DFT results

formula  system  functional  remark  log₁₀ of uptake rate on TiN(100) over SiO2 (lower limit, 350 °C)  upper limit of log10 of the uptake rate on TiN(100) over that on SiO2 at 350 °C
adsorbate-free TiN(100) paired with non-crystalline SiO2 bearing 4.1 OH per square nanometre  initial uptake of trimethylaluminium with no inhibitor, precursor partial pressure 10 Pa  transition-state theory on r²SCAN+rVV10 (no better than guessing on published processes)  this method missed its lab check on sticking probabilities; first steps on ideal surfaces, not a film's selectivity; one patch of a glass that a learned potential made; the limits are for a further step that takes 1 s or no time; the slab has a lower form; this approach missed its lab check on selectivity; uptake on TiN(100) may be too high  -4.1  0.0